Simulation summary

4H-SiC(0001) with a monolayer of H (one on each outermost Si atom), etch step (*C)SiH3 + H(g) → *C• + SiH4(g) (H• breaking the last Si-C back bond, from the Si side; once the site has reacted with 2 H2), cell area 0.98 nm² by RPBE//r2SCAN+rVV10 (remark: r2SCAN+rVV10 missed its lab check on barriers; a lower path may exist; on the hexagonally stacked one of this polytype's two terraces; other bonds change too; semilocal DFT tends to lower or remove radicals' barriers) => ΔE‡ relative to the adsorbed reactants 0.01 eV, E(TS) − E(separated reactants) 0.07 eV, effective activation energy E_a,eff (largest rise from any state to any subsequent state, desorption included) 0.07 eV